DFT results

| crystal | symmetry | system | method | remark | result |
|---|---|---|---|---|---|
| ScZr2Rh4Zn | R-3m | - | r²SCAN | - | density of states within about 0.2 eV of the Fermi level 0.587 states/eV per atom |
| Pt4Au | - | (101) slab, approximately 10 Å thick, {531} in cubic notation, with palladium replacing the outermost platinum | HSE06 | - | work function 4.92 eV |
| Co3Ni | Pmmn | - | PBEsol | - | density of states within about 0.2 eV of the Fermi level 0.696 states/eV per atom; spin polarisation near the Fermi level -54.20 %; largest spin moment on one atom 1.673 μB |
| osmium tetrachloride | Cmmm | Vac_{Cl}^{0} (1-fold site), 30-atom supercell | HISS | doubtful | calculated widest gap near the Fermi level 1.878 eV |
| WHfS4 | C2/m | - | r2SCAN+rVV10 | - | mean distance from S to its 3 nearest neighbours 2.477 Å |
| Ga3PAs2 | Cc | (010) slab, film thickness 11.8 Å | TASK | - | ionization energy 5.28 eV |
| Li6CuB4O10 | P1 | - | HSE06 | - | calculated gap between filled and empty levels 4.246 eV; largest spin moment on one atom 0.750 μB |
| ScPd5Te | P4/mmm | - | HSEsol | - | density of states within about 0.4 eV of the Fermi level 0.242 states/eV per atom |
| 2H-molybdenum ditelluride | P63/mmc | - | PBEsol+DMFT | - | largest lasting moment of a d shell in the paramagnet 0.000 μB; largest instantaneous moment of a d shell 1.784 μB |
| Pd5AuIn6 | P2/m | - | PBEsol | without LO-TO splitting | highest zone-center phonon frequency 163 cm-1 |
| ZrPd2Si2 | Cmc21 | neutral Zr vacancy, 30-atom cell, from the pure elements | PET-OMat-S (machine-learned potential) | - | formation energy 3.02 eV |
| Hg3SSe2 | Cc | In_{Hg} (site 3 of 3), 1 of 18 replaced | r2SCAN+SOC | doubtful: it includes the strain energy of another functional's geometry | substitution energy -0.64 eV |
| Sc2WBiO8 | Cmmm | neutral Bi-on-Sc antisite, 24-atom cell | PBEsol | - | density of states within about 0.4 eV of the Fermi level 0.115 states/eV per atom |
| CsAuZnTe2 | Cmme | - | r²SCAN | - | lattice constant a 6.705 Å; lattice constant b 14.57 Å; lattice constant c 7.192 Å |
| Mg3Ag2Ga9 | C2/m | - | PBEsol | - | volume 17.9 Å³/atom |
| Hg2SeTe | P-4m2 | Br_{Se}, 1 of 8 replaced | SG4 | doubtful: it includes the strain energy of another functional's geometry | substitution energy -0.10 eV |